Simulation summary

Crystal	Space group	System	Theory	Remark	Result
tetragonal Li$_{2}$InAlSe$_{4}$	I$\bar{4}$2m	neutral $\mathrm{In_{Al}}$, 40-atom host supercell, chemical potentials taken from the elemental phases	DFT-PBEsol	-	defect formation energy 0.89 eV
Ta4Rh5In	P4/mmm	(110) surface, 8.1 Å film	DFT-r2SCAN	-	density of electronic states g(E) within roughly 0.2 eV on either side of the Fermi level 0.800 states/eV per atom
LiTl2GaF6	P-3m1	-	DFT (LDA)	-	CBM effective mass 0.57 m₀
4Hb-TaS2	P63/mmc	Pt substituting for Ta (site 1 of 2), 1 in 12	rVV10	-	substitutional energy 2.79 eV
rhombohedral cadmium sulfide(11$\bar{2}$0)	R3m	slab thickness = 6.2 Å	N12-SX	doubtful: it includes the strain energy of another functional's geometry	surface formation energy 0.39 J/m2
hexagonal MnNi$_{6}$Ga	P$\bar{6}$m2	-	DFT-PBEsol	-	compression modulus 202 GPa
cubic HfPdZn$_{2}$(110)	F$\bar{4}$3m	slab thickness = 8.9 Å	DFT-PBEsol	-	surface formation energy 1.65 J/m2
monoclinic Sn$_{2}$Ge$_{3}$S$_{2}$Se$_{3}$	Cm	neutral $\mathrm{v_{Se}}$ (site 2 of 3), supercell of 30 atoms	DFT-PBEsol	-	mean outward relaxation of the nearest neighbours around the defect -0.224 Å; largest atomic shift in the host crystal 1.337 Å
Rh5CuAl4	P4/mmm	neutral Al-on-Cu antisite, 40-atom cell	r²SCAN+SOC	-	density of electronic states g(E) within roughly 0.4 eV on either side of the Fermi level 0.271 states/eV per atom
cubic Cs$_{2}$KIrF$_{6}$	Fm$\bar{3}$m	-	optPBE-vdW	-	CBM effective mass 1.71 m₀
tetragonal NbCuAl(100)	I4mm	slab thickness = 4.3 Å	DFT-HSE06	-	density of electronic states g(E) within roughly 0.2 eV on either side of the Fermi level 0.373 states/eV per atom
rhombohedral TiZn$_{6}$(0001)	R$\bar{3}$m	slab thickness = 13.8 Å	DFT (LDA)	doubtful: it includes the strain energy of another functional's geometry	surface formation energy 1.63 J/m2